Ni3Ti-type TiPt3, (0001) surface, slab thickness = 11.2 Å / HSE06 (remark: doubtful: it includes the strain energy of another functional's geometry) / surface formation energy 2.08 J m-2
HfZr2TiSe8 (P3m1), In dopant on a Zr site (site 1 of 2), sublattice concentration 1/8 / PBEsol+DMFT / largest lasting magnetic moment of any d shell in the paramagnetic regime 0.000 Bohr magnetons / largest instantaneous d-electron local moment 1.442 Bohr magnetons
Zr5N5O2 (C2/m), neutral C interstitial, 36-atom simulation cell, with respect to the elemental phases / WC (remark: doubtful: it includes the strain energy of another functional's geometry) / formation energy 2.56 eV
Zn3S2Te (Imm2) / LDA / hole conductivity effective mass (directional harmonic mean) 0.501 m_e
KCd2F5 (Immm), neutral H interstitial, 32-atom cell, from the pure elements / PBEsol / formation energy 0.86 eV
Sc2ZrO (P63/mmc), (10-10) surface, 5.4 Å film / r2SCAN+D3(BJ) / work function φ 3.19 eV
Sr2OPo (P4/nmm), neutral Sr vacancy (10-fold site), 32-atom cell, from the pure elements / HSE06 (remark: doubtful: it includes the strain energy of another functional's geometry) / formation energy 5.67 eV
NpTe (neptunium monotelluride) (Fm-3m) / LDA / ΔEf -0.16 eV/atom